Computed values

Compound	System	Method	Remark	log10(k′/s⁻¹), with k′ the pseudo-first-order rate constant at 100 Pa co-reactant and 200 °C	log10(k′/s⁻¹), with k′ the pseudo-first-order rate constant at 100 Pa co-reactant and 300 °C	log10(k′/s⁻¹), with k′ the pseudo-first-order rate constant at 100 Pa co-reactant and 400 °C
the gas-phase reaction Te(OEt)2 + H2O → Te(OH)(OEt) + EtOH	-	transition-state theory on ωB97M(2)//PBE0-D3(BJ)	not checked against measurements; the barrier from the reactants' complex may be much higher	-4.5	-3.3	-2.4
gas-phase reaction BF3 + H2O → BF2(OH) + HF	-	transition-state theory on r2SCAN-D4//PBE0-D3(BJ)	not checked against measurements; the barrier from the reactants' complex may be much higher	-3.1	-2.0	-1.3
the gas-phase reaction SnCl4 + NH3 → SnCl3(NH2) + HCl	-	transition-state theory on PBE0-D3(BJ)	not checked against measurements; the saddle lies below the separated products; the barrier from the reactants' complex may be much higher	-2.6	-1.6	-0.9
the gas-phase reaction Y(iPr-fmd)3 + H2O → Y(OH)(iPr-fmd)2 + HiPr-fmd	iPr-fmd: N,N'-diisopropylformamidinato	transition-state theory on ωB97M-V	not checked against measurements; the saddle lies below the separated products; the reactants first form a complex; the barrier from the reactants' complex may be much higher	6.4	6.2	5.7
gas-phase reaction ZrCp2Me2 + HF → ZrCpMe2F + CpH	-	transition-state theory on ωB97M-V//PBE0-D3(BJ)	not checked against measurements; the barrier from the reactants' complex may be much higher	-4.3	-3.0	-2.1
gas-phase reaction Si2H6 + NH3 → SiH3(NH2) + SiH4	-	transition-state theory on r2SCAN-D4//PBE0-D3(BJ)	not checked against measurements; the barrier from the reactants' complex may be much higher	-13.3	-10.4	-8.3
gas-phase reaction Ta(NtBu)(NEtMe)3 + SiH4 → Ta(NtBu)H(NEtMe)2 + SiH3(NEtMe)	-	transition-state theory on ωB97M-V//PBE0-D3(BJ)	not checked against measurements; the saddle lies below the separated products	-3.8	-2.9	-2.3
the gas-phase reaction Ta(NtBu)(NEtMe)3 + NH3 → Ta(NtBu)(NH2)(NEtMe)2 + HNEtMe	-	transition-state theory on r2SCAN-D4//PBE0-D3(BJ)	not checked against measurements; the barrier from the reactants' complex may be much higher	-1.1	-0.6	-0.3
the gas-phase reaction Cu(iPr-amd)2 + H2O → Cu(OH)(iPr-amd) + HiPr-amd	iPr-amd: N,N'-diisopropylacetamidinato	transition-state theory on PBE0-D3(BJ)//ωB97M-V	not checked against measurements; the saddle lies below the separated products; the reactants first form a complex; the barrier from the reactants' complex may be much higher	5.2	4.6	4.2
gas-phase reaction Ti(NEt2)4 + H2S → Ti(NEt2)3(SH) + HNEt2	-	transition-state theory on ωB97M(2)//PBE0-D3(BJ)	not checked against measurements; the barrier from the reactants' complex may be much higher	0.7	0.9	1.0
the gas-phase reaction SiPh(OMe)3 + HF → SiPhF(OMe)2 + MeOH	-	transition-state theory on CCSD(T)//PBE0-D3(BJ)	not checked against measurements; the barrier from the reactants' complex may be much higher	-4.8	-3.6	-2.7
gas-phase reaction Sn(tBu)(NMe2)3 + NH3 → Sn(NH2)(NMe2)3 + isobutane	-	transition-state theory on ωB97M-V//PBE0-D3(BJ)	not checked against measurements; the barrier from the reactants' complex may be much higher	-19.3	-15.5	-12.8
the gas-phase reaction AlMe2(OiPr) + HF → AlMeF(OiPr) + CH4	-	transition-state theory on ωB97M(2)//PBE0-D3(BJ)	not checked against measurements; the reactants first form a complex; the barrier from the reactants' complex may be much higher	3.9	3.6	3.5
the gas-phase reaction RuCp(dmpd) + NH3 → RuCp(NH2) + Hdmpd	dmpd: 2,4-dimethylpentadienyl	transition-state theory on ωB97M(2)//PBE0-D3(BJ)	not checked against measurements; the saddle lies below the separated products; the barrier from the reactants' complex may be much higher	-16.4	-11.8	-8.6
the gas-phase reaction SrCp2 + HF → SrCpF + CpH	-	transition-state theory on ωB97M-V//PBE0-D3(BJ)	not checked against measurements; the saddle lies below the separated products; the reactants first form a complex; the barrier from the reactants' complex may be much higher	6.9	6.2	5.8
the gas-phase reaction PEt3 + H2O → PEt2(OH) + C2H6	-	transition-state theory on r2SCAN-D4//PBE0-D3(BJ)	not checked against measurements; the barrier from the reactants' complex may be much higher	-28.4	-23.0	-19.1